Computed values

| Crystal | Space group | Theory | EFG tensor eigenvalue V_zz for Ir [×10²¹ V/m²] | EFG asymmetry parameter η at the Ir site |
|---|---|---|---|---|
| VWCoIr | Pmmm, No. 47 | r²SCAN | 6.11 | 0.18 |